YSc6N7 (#166), (0001) biaxial strain, ε = -0.5% by rSCAN => theoretical VBM–CBM gap 0.27 eV
MgSnO3 (R3m) by DFT (r2SCAN) (remark: doubtful: the cell is unstable against strain in DFT) => elastic constant C11 231.0 GPa, elastic constant C12 111.1 GPa, elastic constant C13 75.37 GPa, elastic constant C33 215.7 GPa, elastic constant C44 -34.48 GPa
cubic BaTiO3 (Pm-3m), -1% biaxial strain in the (001) plane by GW (G₀W₀@PBE) => theoretical minimum direct energy gap 3.167 eV; vs expt.: unstrained BaTiO3 (Pm-3m): band gap 3.41 eV (thermal gap from high-temperature equilibrium conductivity (above 600 C), conductivity minimum vs PO2)
As2SeTe2 (#160) by PBE+D4 => compression modulus 51 GPa
HfCoNiSi2 (#119), (110) biaxial strain, ε = +3.6% by DFT (PBE) => density of electronic states g(E) within roughly 0.2 eV on either side of the Fermi level 0.647 states/eV per atom, spin polarization P close to the Fermi level 1.05 %, maximum local spin moment 0.353 Bohr magnetons
Ti2MoCo (#123) by MACE-MPA-0 (machine-learned potential) => compression modulus 160 GPa
NaLiTa2O6 (#155) by DFT (PBEsol) => atomic volume 11.3 Å³/atom
GaIn3O6 (R3) by DFT (r2SCAN) (remark: doubtful) => harmonic mean of the directional hole effective masses 1.644 m_0
WMoSSe3 (#8) by GW (G₀W₀@PBEsol) => theoretical minimum direct energy gap 1.631 eV
Al2GeO5 (#62) by DFT (PBE) => m_e* 0.40 m_0
NbSi3C4 (#156) by DFT (r2SCAN) => lowest zone-centre optic mode frequency (negative when imaginary) 80.73 cm⁻¹
dibismuth tritelluride (Bi2Te3), sheet, +3% uniaxial strain along the shortest lattice vector, other dimensions fixed by HSE06@PBE => theoretical VBM–CBM gap 1.24 eV
HfSTe (#156) by optB88-vdW => lowest zone-centre optic mode frequency (negative when imaginary) 76.87 cm⁻¹
In2AlGaAs4 (Pm) by PBE+rVV10L => theoretical VBM–CBM gap 0.00 eV
TiNiSi4 (#123) by MACE-MPA-0 (machine-learned potential) => E_f -0.31 eV per atom
Cs2MoCdF6 (#225) by MACE-MPA-0 (machine-learned potential) => lowest zone-centre optic mode frequency (negative when imaginary) -46.17 cm⁻¹